Calculated properties

SrCuScTe3 [Cmcm] by r2SCAN+rVV10 shifted to the HSE06 gap -> refractive index in the long-wavelength limit 3.05, ε_∞ 9.30, refractive index n (λ = 589 nm) 3.81, long-wavelength Δn 0.172, optical birefringence at 589 nm 0.771, lowest photon energy with direct absorption coefficient α_dir ≥ 1 μm⁻¹ 1.25 eV
Rb2TlAsF6 [R3] by r2SCAN shifted to the HSE06 gap + SOC -> refractive index in the long-wavelength limit 1.63, ε_∞ 2.66, refractive index n (λ = 589 nm) 1.66, long-wavelength Δn 0.031, optical birefringence at 589 nm 0.037, Abbe number 31
Rb4NpPu3O12 [Immm] by r2SCAN shifted to the HSE06 gap -> refractive index in the long-wavelength limit 2.19, ε_∞ 4.79, refractive index n (λ = 589 nm) 2.34, long-wavelength Δn 0.156, optical birefringence at 589 nm 0.276, lowest photon energy with direct absorption coefficient α_dir ≥ 1 μm⁻¹ 2.73 eV
CdPtF6 [R-3] by r2SCAN shifted to the HSE06 gap -> refractive index in the long-wavelength limit 1.68, ε_∞ 2.83, refractive index n (λ = 589 nm) 1.71, long-wavelength Δn 0.022, optical birefringence at 589 nm 0.025, Abbe number 38
C6H17Cl2N3O5Pt [P-1, no. 2] by r2SCAN+rVV10 shifted to the HSE06 gap -> refractive index in the long-wavelength limit 1.73, ε_∞ 3.00, refractive index n (λ = 589 nm) 1.77, long-wavelength Δn 0.097, optical birefringence at 589 nm 0.108, Abbe number 30
RbNaPtS2 [Cmc21] by r2SCAN shifted to the HSE06 gap -> refractive index in the long-wavelength limit 2.28, ε_∞ 5.22, refractive index n (λ = 589 nm) 2.44, long-wavelength Δn 0.470, optical birefringence at 589 nm 0.593, lowest photon energy with direct absorption coefficient α_dir ≥ 1 μm⁻¹ 3.01 eV
Ti3OCl7 [Cm, no. 8] by r2SCAN+U+rVV10 shifted to the HSE06 gap -> refractive index in the long-wavelength limit 1.95, ε_∞ 3.80, refractive index n (λ = 589 nm) 2.01, long-wavelength Δn 0.132, optical birefringence at 589 nm 0.165, lowest photon energy with direct absorption coefficient α_dir ≥ 1 μm⁻¹ 2.64 eV
Ca3MgTe4 [P4/mmm, no. 123] by r2SCAN shifted to the HSE06 gap + SOC -> refractive index in the long-wavelength limit 2.52, ε_∞ 6.34, refractive index n (λ = 589 nm) 2.74, long-wavelength Δn 0.004, optical birefringence at 589 nm 0.013, lowest photon energy with direct absorption coefficient α_dir ≥ 1 μm⁻¹ 2.47 eV
CsTlTeF6 [P3, no. 143] by r2SCAN shifted to the HSE06 gap + SOC -> refractive index in the long-wavelength limit 1.71, ε_∞ 2.91, refractive index n (λ = 589 nm) 1.74, long-wavelength Δn 0.066, optical birefringence at 589 nm 0.074, Abbe number 34
C24H22Cl2N4O6 [P-1] by r2SCAN+rVV10 shifted to the HSE06 gap -> refractive index in the long-wavelength limit 1.84, ε_∞ 3.38, refractive index n (λ = 589 nm) 1.92, long-wavelength Δn 0.371, optical birefringence at 589 nm 0.479, lowest photon energy with direct absorption coefficient α_dir ≥ 1 μm⁻¹ 3.12 eV
KAg3Cl4 [I-42m, no. 121] by r2SCAN+rVV10 shifted to the HSE06 gap -> refractive index in the long-wavelength limit 1.92, ε_∞ 3.70, refractive index n (λ = 589 nm) 1.98, long-wavelength Δn 0.146, optical birefringence at 589 nm 0.167, lowest photon energy with direct absorption coefficient α_dir ≥ 1 μm⁻¹ 3.31 eV
AuHI [Fmmm, no. 69] by r2SCAN+rVV10 shifted to the HSE06 gap -> refractive index in the long-wavelength limit 2.58, ε_∞ 6.66, refractive index n (λ = 589 nm) 2.84, long-wavelength Δn 0.814, optical birefringence at 589 nm 1.100, lowest photon energy with direct absorption coefficient α_dir ≥ 1 μm⁻¹ 3.02 eV
K2Pt(OH)6 [P-3, no. 147] by r2SCAN+rVV10 shifted to the HSE06 gap -> refractive index in the long-wavelength limit 1.74, ε_∞ 3.01, refractive index n (λ = 589 nm) 1.76, long-wavelength Δn 0.046, optical birefringence at 589 nm 0.050, Abbe number 38
Ba2SrTc2N6 [C2/m] by r2SCAN shifted to the HSE06 gap -> refractive index in the long-wavelength limit 2.37, ε_∞ 5.62, refractive index n (λ = 589 nm) 2.52, long-wavelength Δn 0.351, optical birefringence at 589 nm 0.402, Abbe number 11
GaPSe2S2 [P1, no. 1] by r2SCAN+rVV10 shifted to the HSE06 gap -> refractive index in the long-wavelength limit 2.49, ε_∞ 6.18, refractive index n (λ = 589 nm) 2.63, long-wavelength Δn 0.093, optical birefringence at 589 nm 0.106, Abbe number 13
RbHSO4 [P21/c] by r2SCAN shifted to the HSE06 gap -> refractive index in the long-wavelength limit 1.52, ε_∞ 2.31, refractive index n (λ = 589 nm) 1.53, long-wavelength Δn 0.038, optical birefringence at 589 nm 0.039, Abbe number 87 [expt.: refractive index 1.473]
AgNi(SO4)F [P-1, no. 2] by r2SCAN+U shifted to the HSE06 gap -> refractive index in the long-wavelength limit 1.73, ε_∞ 2.99, refractive index n (λ = 589 nm) 1.75, long-wavelength Δn 0.025, optical birefringence at 589 nm 0.028, Abbe number 59
Fe2VSe3 [P21/m, no. 11] by r2SCAN+rVV10 shifted to the HSE06 gap -> refractive index in the long-wavelength limit 3.65, ε_∞ 13.3, refractive index n (λ = 589 nm) 3.45, long-wavelength Δn 1.282, optical birefringence at 589 nm 0.711, lowest photon energy with direct absorption coefficient α_dir ≥ 1 μm⁻¹ 0.86 eV
GdMo2SbO9 [C2/c, no. 15] by r2SCAN shifted to the HSE06 gap -> refractive index in the long-wavelength limit 2.04, ε_∞ 4.16, refractive index n (λ = 589 nm) 2.10, long-wavelength Δn 0.032, optical birefringence at 589 nm 0.037, Abbe number 24
C18H34CoN4O14 [P-1, no. 2] by r2SCAN+rVV10 shifted to the HSE06 gap -> refractive index in the long-wavelength limit 1.60, ε_∞ 2.54, refractive index n (λ = 589 nm) 1.61, long-wavelength Δn 0.244, optical birefringence at 589 nm 0.263, Abbe number 45
BaBiBSe4 [P21/m, no. 11] by r2SCAN+rVV10 shifted to the HSE06 gap -> refractive index in the long-wavelength limit 2.97, ε_∞ 8.85, refractive index n (λ = 589 nm) 3.51, long-wavelength Δn 0.072, optical birefringence at 589 nm 0.342, lowest photon energy with direct absorption coefficient α_dir ≥ 1 μm⁻¹ 2.20 eV
K2BiUO6 [P4/m, no. 83] by r2SCAN shifted to the HSE06 gap -> refractive index in the long-wavelength limit 2.19, ε_∞ 4.78, refractive index n (λ = 589 nm) 2.35, long-wavelength Δn 0.003, optical birefringence at 589 nm 0.034, lowest photon energy with direct absorption coefficient α_dir ≥ 1 μm⁻¹ 2.15 eV
Li7B18Cl [Amm2, no. 38] by r2SCAN shifted to the HSE06 gap -> refractive index in the long-wavelength limit 2.53, ε_∞ 6.39, refractive index n (λ = 589 nm) 2.69, long-wavelength Δn 0.012, optical birefringence at 589 nm 0.031, lowest photon energy with direct absorption coefficient α_dir ≥ 1 μm⁻¹ 2.82 eV
Ag2WO4 [Pnnm, no. 58] by r2SCAN shifted to the HSE06 gap -> refractive index in the long-wavelength limit 2.28, ε_∞ 5.21, refractive index n (λ = 589 nm) 2.38, long-wavelength Δn 0.134, optical birefringence at 589 nm 0.165, Abbe number 17
Gd2Ge2O7 [P41212, no. 92] by r2SCAN shifted to the HSE06 gap -> refractive index in the long-wavelength limit 1.85, ε_∞ 3.42, refractive index n (λ = 589 nm) 1.87, long-wavelength Δn 0.019, optical birefringence at 589 nm 0.020, Abbe number 49 [expt.: Gd2Ge2O7 (phase not stated): refractive index 1.922]
NaLiWS4 [Cmcm, no. 63] by r2SCAN+rVV10 shifted to the HSE06 gap -> refractive index in the long-wavelength limit 2.31, ε_∞ 5.33, refractive index n (λ = 589 nm) 2.53, long-wavelength Δn 0.048, optical birefringence at 589 nm 0.070, lowest photon energy with direct absorption coefficient α_dir ≥ 1 μm⁻¹ 2.70 eV
B3S3Br3 [P21/c, no. 14] by r2SCAN+rVV10 shifted to the HSE06 gap -> refractive index in the long-wavelength limit 1.94, ε_∞ 3.76, refractive index n (λ = 589 nm) 2.00, long-wavelength Δn 0.292, optical birefringence at 589 nm 0.327, Abbe number 22
Gd2W2O9 [P-1] by r2SCAN shifted to the HSE06 gap -> refractive index in the long-wavelength limit 2.16, ε_∞ 4.68, refractive index n (λ = 589 nm) 2.22, long-wavelength Δn 0.162, optical birefringence at 589 nm 0.187, Abbe number 29
Sr7Ir4O15 [P21, no. 4] by r2SCAN shifted to the HSE06 gap -> refractive index in the long-wavelength limit 2.47, ε_∞ 6.09, refractive index n (λ = 589 nm) 2.37, long-wavelength Δn 0.591, optical birefringence at 589 nm 0.924, lowest photon energy with direct absorption coefficient α_dir ≥ 1 μm⁻¹ 1.44 eV
Ba2TiOF6 [Cc, no. 9] by r2SCAN shifted to the HSE06 gap -> refractive index in the long-wavelength limit 1.65, ε_∞ 2.72, refractive index n (λ = 589 nm) 1.67, long-wavelength Δn 0.141, optical birefringence at 589 nm 0.157, Abbe number 48
K2ScIO6 [R-3m, no. 166] by r2SCAN shifted to the HSE06 gap -> refractive index in the long-wavelength limit 1.80, ε_∞ 3.24, refractive index n (λ = 589 nm) 1.83, long-wavelength Δn 0.052, optical birefringence at 589 nm 0.058, Abbe number 39
BaMnP2S8 [P-3, no. 147] by r2SCAN shifted to the HSE06 gap -> refractive index in the long-wavelength limit 3.29, ε_∞ 10.9, refractive index n (λ = 589 nm) 2.86, long-wavelength Δn 0.054, optical birefringence at 589 nm 0.053, lowest photon energy with direct absorption coefficient α_dir ≥ 1 μm⁻¹ 0.91 eV